HfO2 (space group P42/nmc), Nb substituting for Hf, under -2% of biaxial strain in the (001) plane, 1 in 8 by HSE03 => calculated widest gap near the Fermi level 3.196 eV, calculated gap between filled and empty levels 1.252 eV, net spin moment of the cell 1 μB, largest spin moment on one atom 0.787 μB; vs observed: undoped HfO2 (phase not stated): band gap = 5.8 eV (approximate value)
ZnSnP2 (space group P-4m2, No. 115) by HSEsol => calculated widest gap near the Fermi level 1.122 eV, calculated gap between filled and empty levels 1.122 eV; vs observed: ZnSnP2 (chalcopyrite, I-42d): band gap = 1.6 eV (direct, approximate value)
SnPbSSe (space group R3m, No. 160), neutral tin-on-lead antisite defect (Sn_{Pb}), 28-atom cell by r²SCAN0 (remark: doubtful: the step to a band edge, which was taken from another method's bands, may not hold here) => calculated widest gap near the Fermi level 0.391 eV, calculated gap between filled and empty levels 0.391 eV
ScSi2TaO8 (space group I-4m2, No. 119), aluminum substitutional on silicon (Al_{Si}) (site 1 of 2), 16.7% Al by DFT (PBEsol) (remark: doubtful: the moment doesn't fit the electron count, so bands are partly filled on this k-mesh) => calculated widest gap near the Fermi level 3.377 eV, calculated gap between filled and empty levels 0.000 eV
GaP (space group R-3m, No. 166), neutral phosphorus vacancy (V_{P}), under +0.75% of biaxial strain in the (0001) plane, 28-atom cell by DFT (PBE) => calculated widest gap near the Fermi level 0.406 eV, calculated gap between filled and empty levels 0.000 eV; vs observed: undoped GaP (F-43m): band gap = 2.2 eV
SnP2O7 (space group P-1, No. 2), arsenic substitutional on oxygen (As_{O}) (site 5 of 7), 1 in 28 by DFT (r2SCAN) => calculated widest gap near the Fermi level 1.849 eV, calculated gap between filled and empty levels 1.849 eV
ordered Sn0.25Si0.25Ge0.5 (space group P1, No. 1), neutral germanium-on-silicon antisite defect (Ge_{Si}) (site 3 of 3), 24-atom cell by PBE0 => calculated widest gap near the Fermi level 0.948 eV, calculated gap between filled and empty levels 0.948 eV
ordered Ga2Sn0.5Si0.5O5 (space group Amm2, No. 38) by DFT (PBEsol) => calculated widest gap near the Fermi level 2.310 eV, calculated gap between filled and empty levels 2.310 eV
ordered W0.5Mo0.5Se1.75Te0.25 (space group P3m1, No. 156), neutral tungsten-on-molybdenum antisite defect (W_{Mo}) (site 1 of 2), 36-atom cell by HSE06@PBE => calculated widest gap near the Fermi level 1.081 eV, calculated gap between filled and empty levels 1.081 eV
Al5P2As2Sb (space group Imm2), neutral P vacancy (site 2 of 2), 30-atom cell by PBE0 (remark: doubtful: a missing or small moment may come from starting with too little spin, or none) => calculated widest gap near the Fermi level 0.832 eV, calculated gap between filled and empty levels 0.000 eV, net spin moment of the cell 0.000 μB, largest spin moment on one atom 0.000 μB
Mg2H2O3 (space group P-3m1), N substituting for O (6-fold site), 1 in 12 by rev-vdW-DF2 => calculated widest gap near the Fermi level 2.451 eV, calculated gap between filled and empty levels 0.173 eV
Y3Sc2InN6 (space group P3m1, No. 156), magnesium substitutional on yttrium (Mg_{Y}) (site 3 of 3), 1 in 9 by optB88-vdW => calculated widest gap near the Fermi level 0.713 eV, calculated gap between filled and empty levels 0.000 eV
IrSbS (space group Pmn2_1, No. 31) by PBE0@PBE => calculated widest gap near the Fermi level 1.862 eV, calculated gap between filled and empty levels 1.862 eV
Sr2PbO4-type Cd2SnO4 by HSE06@PBE => calculated widest gap near the Fermi level 1.973 eV, calculated gap between filled and empty levels 1.973 eV
ordered In0.75Ga0.25Se0.75S0.25 (space group P3m1, No. 156) by PBE+D3 => calculated widest gap near the Fermi level 0.500 eV, calculated gap between filled and empty levels 0.500 eV
Hf2ZrS4Se2 (space group C2/m, No. 12), neutral selenium-on-hafnium antisite defect (Se_{Hf}), 27-atom cell by HSE06@PBE => calculated widest gap near the Fermi level 1.886 eV, calculated gap between filled and empty levels 1.886 eV